DFT results

## CdHgMgS3 [P3m1]
HSE06@PBE results
theoretical minimum direct band gap: 1.713 eV

## Mg4ScAg5 [P4/mmm]
TM results
density of electronic states g(E) within roughly 0.2 eV on either side of the Fermi level: 0.417 states/eV per atom

## GeSc4Se7 [P-3m1], +1.5% [11-20] uniaxial strain
r2SCAN+rVV10 results
length of lattice vector a: 3.885 angstrom
c: 21.97 angstrom
density: 4.614 g cm⁻³
average nearest-neighbor distance ⟨d_NN⟩: 2.670 angstrom
minimum first-shell distance around Se: 2.603 angstrom
longest Se bond length in the first coordination shell: 2.883 angstrom

## L10 FeNi [P4/mmm], at 2 GPa
EAM (force field) results
remark: without LO-TO splitting
highest-frequency Γ mode without LO–TO splitting: 523 cm⁻¹

## Pd3FeB4 [Pmm2], magnetic moments in a 120° spiral
AM05 results
remark: doubtful
total energy with respect to the ferromagnetically initialised state: -0.168 meV per Fe atom

## Zr3S2Se2Te2 [P3m1], P3m1 chemical order, 21% hetero-pairs
r2SCAN+D3(BJ) results
V/N: 27.1 Å³/atom

## C7H5N3S6 [P-1]
rVV10 results
softest optical mode frequency at q = 0 (negative if unstable): 45.29 cm⁻¹

## BiAlS [Cmc21]
rev-vdW-DF2 results
density of electronic states g(E) within roughly 0.2 eV on either side of the Fermi level: 0.144 states/eV per atom